Q: What does DFT (r2SCAN) give for an O atom (bonded to 2 In and 1 Ga; to 1 In and 2 Ga without the defect; 2.09 Å from the defect) at an O vacancy (charge +2; the missing O was bonded to 1 In and 2 Ga; nearest metals In at 2.1 Å, Ga at 2.6 Å, Ga at 2.7 Å, Ga at 2.8 Å and Zn at 3.0 Å) in amorphous-phase InGaZnO4 (remark: such values missed their lab check; a learned potential made the glass; includes a lasting rearrangement of the glass)?
A: The quadrupole coupling C_Q of ¹⁷O is 5.69 MHz and the field-gradient asymmetry η is 0.79.